First-principles data

tetragonal Yb2NpO6 in P4_2/mnm, no. 136 was studied in r²SCAN+U, where its ytterbium 5d occupation number per atom equals 1.1, its ytterbium 5d band centre (filled states only, valence band top at zero) equals -2.86 eV, its ytterbium 4f occupation number per atom equals 13, its ytterbium 4f band centre (filled states only, valence band top at zero) equals -1.24 eV, its neptunium 6d occupation number per atom equals 1.6 and its neptunium 6d band centre (filled states only, valence band top at zero) equals -3.50 eV.
Within r²SCAN+U, triclinic Tl2CuCo3F12 in P1, no. 1 is found to have a thallium 6s occupation number per atom of 1.9, a thallium 6s band centre (filled states only, valence band top at zero) of -3.14 eV, a thallium 6p occupation number per atom of 0.3, a thallium 6p band centre (filled states only, valence band top at zero) of -3.92 eV, a copper 3d occupation number per atom of 9.1 and a copper 3d band centre (filled states only, valence band top at zero) of -2.09 eV.
enargite-type Cu3SbS4 was studied in r²SCAN, where its copper 3d occupation number per atom equals 9.7, its normalized first moment of the occupied Cu 3d projected density of states about EF equals -2.35 eV, its antimony 5s occupation number per atom equals 1.5, its normalized first moment of the occupied Sb 5s projected density of states about EF equals -11.24 eV, its antimony 5p occupation number per atom equals 2.5 and its sulfur 3p occupation number per atom equals 4.8.
tetragonal Y2Pd2Pt4B in I4/mmm, no. 139 was studied in r²SCAN, where its boron 2p occupation number per atom equals 2.6 and its normalized first moment of the occupied B 2p projected density of states about EF equals -5.61 eV.
Within r²SCAN, tetragonal Zr2Pd2Cu2InGa in P-4m2, no. 115 is found to have a zirconium 4d occupation number per atom of 3.1, a normalized first moment of the occupied Zr 4d projected density of states about EF of -2.47 eV, a palladium 4d occupation number per atom of 9.2, a normalized first moment of the occupied Pd 4d projected density of states about EF of -3.65 eV, a copper 3d occupation number per atom of 9.7 and a normalized first moment of the occupied Cu 3d projected density of states about EF of -3.22 eV.
Within r²SCAN+U+rVV10, BaV2Cl6 in P-31m is found to have a barium 5p occupation number per atom of 6.0, a barium 5p band centre (filled states only, valence band top at zero) of -12.89 eV, a vanadium 3d occupation number per atom of 3.6, a vanadium 3d band centre (filled states only, valence band top at zero) of -0.96 eV, a chlorine 3p occupation number per atom of 5.6 and a chlorine 3p band centre (filled states only, valence band top at zero) of -3.77 eV.
Ac2TcO5 in I4/m was studied in r²SCAN, where its oxygen 2p occupation number per atom equals 4.7 and its oxygen 2p band centre (filled states only, valence band top at zero) equals -2.72 eV.
3R-AgNiO2 in R-3m was studied in r²SCAN+U, where its silver 4d occupation number per atom equals 9.6, its normalized first moment of the occupied Ag 4d projected density of states about EF equals -3.99 eV, its nickel 3d occupation number per atom equals 8.1, its normalized first moment of the occupied Ni 3d projected density of states about EF equals -3.51 eV, its oxygen 2p occupation number per atom equals 5.0 and its normalized first moment of the occupied O 2p projected density of states about EF equals -4.01 eV.
Within r²SCAN+U, rhombohedral La2CoGaO6 in R-3, no. 148 is found to have a lanthanum 5d occupation number per atom of 1.1, a lanthanum 5d band centre (filled states only, valence band top at zero) of -2.62 eV, a lanthanum 4f occupation number per atom of 0.2, a lanthanum 4f band centre (filled states only, valence band top at zero) of -1.77 eV, a cobalt 3d occupation number per atom of 7.1 and a cobalt 3d band centre (filled states only, valence band top at zero) of -2.00 eV.
rhombohedral Y8AgGe3Te4 in R-3m, no. 166 was studied in r²SCAN+rVV10, where its yttrium 4d occupation number per atom equals 2.0, its normalized first moment of the occupied Y 4d projected density of states about EF equals -2.54 eV, its silver 4d occupation number per atom equals 9.7, its normalized first moment of the occupied Ag 4d projected density of states about EF equals -5.56 eV, its germanium 4s occupation number per atom equals 1.4 and its normalized first moment of the occupied Ge 4s projected density of states about EF equals -8.11 eV.
orthorhombic Na2SbF5 in P2_12_12_1, no. 19 was studied in r²SCAN, where its antimony 5s occupation number per atom equals 1.6, its antimony 5s band centre (filled states only, valence band top at zero) equals -5.16 eV, its antimony 5p occupation number per atom equals 1.2, its antimony 5p band centre (filled states only, valence band top at zero) equals -3.67 eV, its fluorine 2p occupation number per atom equals 5.7 and its fluorine 2p band centre (filled states only, valence band top at zero) equals -3.25 eV.
cubic Mg4Co7As6 in Im-3m, no. 229 was studied in r²SCAN, where its cobalt 3d occupation number per atom equals 8.0, its normalized first moment of the occupied Co 3d projected density of states about EF equals -1.82 eV, its arsenic 4s occupation number per atom equals 1.7, its normalized first moment of the occupied As 4s projected density of states about EF equals -12.07 eV, its arsenic 4p occupation number per atom equals 4.0 and its normalized first moment of the occupied As 4p projected density of states about EF equals -4.55 eV.
Within r²SCAN, tetragonal Ni4IrPd3 in I4/mmm, no. 139 is found to have a nickel 3d occupation number per atom of 8.7, a normalized first moment of the occupied Ni 3d projected density of states about EF of -2.09 eV, an iridium 5d occupation number per atom of 8.0, a normalized first moment of the occupied Ir 5d projected density of states about EF of -3.23 eV, a palladium 4d occupation number per atom of 9.3 and a normalized first moment of the occupied Pd 4d projected density of states about EF of -3.34 eV.
trigonal SrCaCu2Ge2 in P-3m1, no. 164 was studied in r²SCAN, where its copper 3d occupation number per atom equals 9.7, its normalized first moment of the occupied Cu 3d projected density of states about EF equals -2.95 eV, its germanium 4s occupation number per atom equals 1.6, its normalized first moment of the occupied Ge 4s projected density of states about EF equals -8.19 eV, its germanium 4p occupation number per atom equals 3.8 and its normalized first moment of the occupied Ge 4p projected density of states about EF equals -1.86 eV.
Within r²SCAN, tetragonal BaZnGa6 in P4/mmm, no. 123 is found to have a barium 5p occupation number per atom of 5.9, a normalized first moment of the occupied Ba 5p projected density of states about EF of -13.66 eV, a zinc 3d occupation number per atom of 9.9, a normalized first moment of the occupied Zn 3d projected density of states about EF of -7.86 eV, a gallium 4s occupation number per atom of 1.2 and a normalized first moment of the occupied Ga 4s projected density of states about EF of -6.41 eV.
BiRuSbO6 in P-31c was studied in r²SCAN, where its bismuth 6s occupation number per atom equals 1.8, its bismuth 6s band centre (filled states only, valence band top at zero) equals -9.74 eV, its bismuth 6p occupation number per atom equals 1.2, its bismuth 6p band centre (filled states only, valence band top at zero) equals -5.56 eV, its ruthenium 4d occupation number per atom equals 5.9 and its ruthenium 4d band centre (filled states only, valence band top at zero) equals -3.84 eV.